First-principles data

- PdAg3Au3In5 [P3m1, trigonal]: PET-OMat-S (machine-learned potential) cell volume per atom 23 Å^3/atom